Computed values

formula  symmetry  theory  remark  result
tetragonal TiBe₁₂  -  MS2  -  energy of formation -0.1 eV/atom
KEuGeS4  P21  DFT (LDA)  without LO-TO splitting  top optical phonon 421 cm-1